Simulation summary

cubic VCu in Pm$\bar{3}$m, no. 221 by LDA → enthalpy of formation 0.33 eV/atom
rhombohedral YNiAl$_4$Ge$_2$ in R$\bar{3}$m, no. 166 by r2SCAN → enthalpy of formation -0.57 eV/atom
orthorhombic Bi$_2$MoO$_6$ in Aea2, no. 41 by r2SCAN → calculated E$_g$^dir 2.253 eV
monoclinic Fe$_9$Ge in C2/m, no. 12, +0.8% uniaxial strain along [001] by r2SCAN → net spin moment 2.24 μB/atom
Ga4N3P in R3m by GFN1-xTB (tight binding) → atomic volume 15.5 Å³/atom
tetragonal YScAl$_6$ in P4/mmm, no. 123 by PET-MAD-S 1.6 (machine-learned potential) → Voigt–Reuss–Hill shear modulus 61.07 GPa, Young's modulus (Voigt–Reuss–Hill average) 144.2 GPa, C$_{11}$ 146.7 GPa, C$_{12}$ 37.91 GPa, C$_{13}$ 40.49 GPa, C$_{33}$ 146.4 GPa
PbGe3C2 in P3m1 by M06-SX → calculated VBM–CBM gap 0.00 eV
orthorhombic MoSi$_3$C$_4$ in Fmm2, no. 42, Amm2 order by r2SCAN → enthalpy of formation 0.14 eV/atom
tetragonal HfSnO$_4$ in P4/nmm, no. 129 by HLE17 → electron effective mass m* 0.28 m0
hexagonal ScAgSi in P$\bar{6}$2m, no. 189 by r2SCAN → D(E) averaged from about 0.2 eV below to about 0.2 eV above E$_F$ 0.173 states/eV per atom
orthorhombic ordered PbS$_{0.25}$Se$_{0.5}$Te$_{0.25}$ in F222, no. 22 by HSE06 → atomic volume 30.1 Å³/atom
CsFeO6I in P312, at 5 GPa by mBJ → calculated VBM–CBM gap 2.07 eV